Simulation summary

crystal  space group  case  functional  ground-state q_Bader(O) [e]  O Bader charge variation ΔQ with respect to the perfect lattice [e]
monoclinic HfO₂  #14  tellurium on the oxygen site (TeO), charge 0, on the O site with 3 Hf at 2.04 to 2.14 Å, atom: O with 3 Hf at 2.03 to 2.38 Å, 2.8 Å from the defect  r²SCAN  -1.31  -0.02